compound	space group	case	theory	remark	result
ZrB2 (zirconium boride)	P6/mmm	vanadium impurity atoms dissolved, chemical potentials bounded by the elemental phases or spontaneous vacancy formation, competing compounds not considered	RPBE on r²SCAN geometries	the same calculation in r2SCAN missed its lab check; may not be converged with the cell's size; this route is in doubt	activation energy for Zr-vacancy-mediated diffusion at equilibrium under Zr-rich conditions, referenced to the most stable site 10.09 eV; Q (V_Zr mechanism, equilibrium, B-rich, from the most stable site) 7.10 eV
a-InZnO (In:Zn = 1:1)	-	H atom (of a hydroxyl; nearest O at 0.980 and 1.82 Å; its O has Zn at 1.93 Å (which has 4 O), Zn at 1.94 Å (4 O)) at interstitial H (charge -1; as a hydroxyl; nearest metals Zn at 2.5 Å, Zn at 2.6 Å, Zn at 2.7 Å, In at 2.9 Å and Zn at 3.2 Å)	DFT-r2SCAN	such values missed their lab check, which had only other elements; a learned potential made the glass; it may ionize in a larger cell; metals trap two of the electrons, and in HSE06 such forms are almost never as stable as charge +1	nuclear quadrupole coupling constant C_Q of ²H 0.243 MHz; EFG asymmetry parameter η 0.08
wurtzite CaO with 1 Zn on Ca sites in a 16-formula-unit supercell	-	stress-relaxed, Pm phase	HSE06 on r²SCAN+rVV10 geometries	not checked against measurements; the wurtzite cell's phonons weren't tested	calculated E_gap 4.48 eV
a-InZnO (In:Zn = 1:3)	-	Zn atom (bonded to 5 O; 3.75 Å from the defect) at an O vacancy with one H 4.1 Å away (charge -1; as H on metal; the missing O was bonded to 1 In and 3 Zn; the metals nearest to the vacant site are In at 1.4 Å, Zn at 1.8 Å, Zn at 2.1 Å, Zn at 2.7 Å and Zn at 3.3 Å)	DFT-r2SCAN	not checked against measurements; a learned potential made the glass; it may ionize in a larger cell; metals trap two of the electrons, and in HSE06 such forms are almost never as stable as charge +1; without the cell's charged background, about 0.2 eV higher per unit of positive charge; with the core hole its sign may differ	initial-state Zn 1s core-level shift (CLS) from the mean Zn binding energy in the defect-free film -0.64 eV; initial-state contribution to the Zn 1s binding energy shift, referenced to the same atom with no defect present 0.04 eV
a single W adatom on Cu(111) with Ti in a quarter of its top layer	-	-	DFT-PBEsol	the same calculation in r2SCAN+rVV10 missed its lab check on metal adatoms; the adatom is metastable, as it's lower once it enters or rearranges the surface; the added element's arrangement is assumed	adsorption energy relative to the free atom (negative = bound) -4.634 eV
α-cristobalite SiO2(101) slab with 4.9 surface F per nm² plus 2 F in place of each of 1.8 O per nm²	-	1.63 nm^2 surface supercell	r²SCAN+rVV10	-	surface-modification-induced change in vacuum level relative to the electrostatic potential at the slab center 0.09 eV
adsorbate-free W (110) facet	-	C atom (bonded to 2 H and 2 C; C-C 1.51 to 1.52 Å) of intact adsorbed BuNH2, at a coverage of 0.88/nm²	PBEsol ΔSCF on r²SCAN+rVV10 geometries	its lab check passed, but had no case like this	C 1s core-level binding energy (CLBE, Fermi-level reference, aligned to one measured peak) 284.87 eV
amorphous In-Ga-Zn-O (In:Ga:Zn = 5:1:3)	-	In atom (bonded to 6 O; 3.48 Å from the defect) at an O vacancy (charge +2; the missing O was bonded to 2 In and 2 Zn; nearest metals Zn at 2.4 Å, In at 2.6 Å, Zn at 2.6 Å, In at 2.7 Å and In at 3.3 Å)	LAK on r²SCAN geometries	such values missed their lab check, which had only other elements; a learned potential made the glass; includes a lasting rearrangement of the glass	¹¹⁵In NQCC (C_Q) -181 MHz
hydroxylated (-111) surface of monoclinic HfO2 with 2.3 terminal and 2.3 bridging OH groups per nm²	-	C atom (in C4H11O3Si; bonded to 3 H and C; one of 2 alike) of the adsorbed product of the step O-Si(OEt)3* + H2O → O-Si(OH)(OEt)2* + EtOH (earlier: Si(OEt)4 binds at O-H and loses OEt as EtOH), at a coverage of 0.76/nm²	r²SCAN ΔSCF on r²SCAN+rVV10 geometries	not checked against measurements; the product may have lower forms	C 1s BE shift relative to C bonded to 3 H and C in isolated gas-phase Si(OEt)4 -0.73 eV; initial-state part of the C 1s shift (relative to C bonded to 3 H and C in gaseous Si(OEt)4) 0.19 eV; final-state (screening) part of the C 1s shift (relative to C bonded to 3 H and C in gaseous Si(OEt)4) -0.92 eV
a-InZnO (In:Zn = 2:1)	-	O atom (bonded to 3 In and 1 Zn; 3.99 Å from the defect) at two interstitial H from a split H2 (charge 0; as one H on metal and a hydroxyl; the metals nearest to either H are Zn at 1.6 Å, Zn at 2.4 Å, In at 2.5 Å, Zn at 2.6 Å and In at 2.7 Å)	LAK on r²SCAN geometries	such values missed their lab check; a learned potential made the glass	oxygen-17 quadrupolar coupling C_Q 1.71 MHz
the reaction TiCp2* → Ti(Cp)* + (Cp)* on Si-terminated TiSi(210) (axes b < c < a)	-	-	optB88-vdW//rev-vdW-DF2	this method puts whole depositions too far uphill; the surface itself rearranges	energy change of the surface reaction, each species adsorbed on its own -0.22 eV
P substituting for Ir at the coincidence interface of IrAl(110) with O-terminated α-quartz SiO2(0001)	-	one solute atom per 1.27 nm², matched at 10:6 surface cells, rotated by 0°, SiO2 strained by 1.4% and -0.6%	DFT-PBEsol	not checked against measurements; an idealized interface, with no sites tried inside the SiO2; the partner has distorted	impurity segregation energy at the most favourable site with respect to a substitutional lattice site in bulk IrAl (negative = exothermic) -4.92 eV
clean InP(110) slab	-	reaction PH2C(CH3)3(g) → PHC(CH3)3* + H* (dissociative adsorption; PHC(CH3)3 goes to the In atom and H to the P atom) at two top atoms that face each other across a trough (bare In and bare P), slab area 1.47 nm² per cell	r²SCAN+rVV10	charges from the smooth valence density	Σq_Bader over the gas-derived atoms at the TS -0.18 e; Q_Bader (gas-derived atoms, adsorbed products) -0.68 e
gas-phase dissociative electron attachment e⁻ + FeCpCl → FeCp⁻ + Cl	-	-	CCSD(T)//ωB97X-D3(BJ)	not checked against measurements	thermodynamic threshold energy at 0 K 3.98 eV
zinc-blende ZnS	-	hydrogen interstitial defect, charge -1, C2v symmetry, local vibrational mode: the highest of 3	RPBE at r²SCAN's lattice	-	harmonic mode frequency ω (64-site supercell, Brillouin zone sampled at one point) 1204 cm-1
a-GaZnO (Ga:Zn = 1:5)	-	O atom (bonded to 1 Ga and 2 Zn; 2.98 Å from the defect) at an O vacancy with one H 2.8 Å away (charge -1; as H on metal; the missing O was bonded to 1 Ga and 2 Zn; the metals nearest to the vacant site are Zn at 1.5 Å, Ga at 1.6 Å, Zn at 1.9 Å, Zn at 3.2 Å and Zn at 3.5 Å)	HSE06 on r²SCAN geometries	such values missed their lab check; a learned potential made the glass; metals trap two of the electrons, and in HSE06 such forms are almost never as stable as charge +1	oxygen-17 quadrupolar coupling C_Q 4.90 MHz